reaction Ta(N(CH3)2)2(NH)* → Ta(N(CH3)2)2* + NH* on N-terminated ε-TaN(10-11)
functional: rev-vdW-DF2
remark: the saddle has no imaginary mode on a rigid slab; the barrier may be too low, as DFT didn't follow the whole path
Ta-N distance in the transition state (breaking bond): 3.27 Å
net Bader charge on the adsorbate in the transition state: -0.46 e
zero-point correction to the forward barrier: -0.02 eV